Computed values

DFT-PBEsol run on Cd₃GeN (Pm3̄m) finished: lowest optical phonon at the zone centre (negative if imaginary) = -35.45 cm⁻¹
DFT-r2SCAN run on Sc2S (P-3m1), +3.6% uniaxial strain along [1-100], other dimensions held finished: lowest optical phonon at the zone centre (negative if imaginary) = 165.5 cm⁻¹
HSEsol run on ZrAl₇ (Fm3̄m) finished: lowest optical phonon at the zone centre (negative if imaginary) = 82.45 cm⁻¹
HISS run on WMoRh2 (Pmmm) finished: lowest optical phonon at the zone centre (negative if imaginary) = 119.5 cm⁻¹
DFT-PBEsol run on Be4IrGa (F-43m) finished: lowest optical phonon at the zone centre (negative if imaginary) = 181.9 cm⁻¹
DFT-r2SCAN run on Zn₄S₃Te (R3m), [0001] axis strained uniaxially by -1.5% finished: lowest optical phonon at the zone centre (negative if imaginary) = 41.38 cm⁻¹
DFT-PBEsol run on BaFeRhP₂ (I4̄m2), uniaxial ε_[001] = +1%, ε_⊥ = 0 finished: lowest optical phonon at the zone centre (negative if imaginary) = 86.70 cm⁻¹
rVV10 run on In₃GaSe₃S (Cm), [001] axis strained uniaxially by +0.5% finished: lowest optical phonon at the zone centre (negative if imaginary) = 41.32 cm⁻¹
DFT-r2SCAN run on Heusler TiCu₂Al, [110] axis strained uniaxially by -1.5% finished: lowest optical phonon at the zone centre (negative if imaginary) = 142.5 cm⁻¹
DFT-PBEsol run on W₂RuNi (I4/mmm) finished: lowest optical phonon at the zone centre (negative if imaginary) = 134.7 cm⁻¹, resistivity from phonons at 300 K (in the basal plane) = 9.620 μΩ cm, resistivity from phonons at 300 K (along c) = 12.08 μΩ cm, electron-phonon coupling constant λ = 0.382, electrons' mean free path at 300 K = 9.884 nm
DFT-PBEsol run on TiNiPd2 (P4/mmm) finished: lowest optical phonon at the zone centre (negative if imaginary) = 134.3 cm⁻¹
DFT-r2SCAN run on LaAuSO2 (P21), -1.2% biaxial strain in the (001) plane finished: lowest optical phonon at the zone centre (negative if imaginary) = 45.27 cm⁻¹